Computed values

Q: What does ωB97X-D3(BJ) give for a ligand-exchange intermediate for NiCl2(g) + In(CH3)3(g) → Ni(CH3)Cl(g) + In(CH3)2Cl(g) (spin multiplicity 3, containing both old and new bonds)?
A: The In-Cl internuclear distance for the bond formed in going from reactants to products is 2.58 angstrom and the Mayer bond order of the In–Cl bond formed in the reaction is 0.36.